Computed values

We ran GGA-PBEsol on AlGa2AsN2 (space group C2221) and found that its transverse speed of sound in a polycrystal is 3.649 km/s and its elastic Debye temperature is 498.9 K.

We ran SevenNet-0 (machine-learned potential) on CaSrBa2P2O (space group Cmme) and found that its transverse speed of sound in a polycrystal is 2.340 km/s and its elastic Debye temperature is 258.2 K.

We ran r²SCAN on HgZn3S2Se2 (space group Pmm2) and found that its transverse speed of sound in a polycrystal is 2.125 km/s and its elastic Debye temperature is 250.9 K.

We ran MACE-MPA-0 (machine-learned potential) on LaRuMnSi2 (space group F222) and found that its transverse speed of sound in a polycrystal is 2.929 km/s and its elastic Debye temperature is 371.4 K.

When AlIn2PAs2 (space group Imm2) is calculated with GGA-PBEsol, the transverse speed of sound in a polycrystal is 2.577 km/s, the elastic Debye temperature is 291.3 K and the hole mass (harmonic mean over directions) is 0.106 m_e.

We ran GGA-PBEsol on Ce2NOCl (space group P3m1) and found that its transverse speed of sound in a polycrystal is 2.558 km/s and its elastic Debye temperature is 319.7 K.

We ran r²SCAN on chromium(III) nitride (space group I4/mmm) and found that its transverse speed of sound in a polycrystal is 5.624 km/s and its elastic Debye temperature is 890.7 K.

When AlBN2 (space group P3m1) is calculated with GGA-PBEsol, the transverse speed of sound in a polycrystal is 6.529 km/s and the elastic Debye temperature is 1071 K.